First-principles data

r2SCAN+rVV10 run on Si0.5Ge0.5(100)-(2×1), with one Cl on each dimer atom, etch step (*Ge)(*Si)GeCl2 + Cl(g) → (*Si)GeCl3 + *Ge• (Cl• breaking the Ge-Ge back bond; once the site has reacted with 1 Cl2), at a site where one Ge atom starts bonded to Cl at 2.18, Cl at 2.27, Si at 2.44, Ge at 2.53 Å, 1.22 nm² cell (remark: includes the strain of a crowded layer; one random arrangement of the alloy; the saddle may be that of another motion) finished: r(Ge-Cl) at the TS, bond formed = 3.52 Å, Ge···Ge separation in the transition state, a bond that is broken = 2.56 Å, minimum possible magnitude of the TS imaginary frequency = 35 1/cm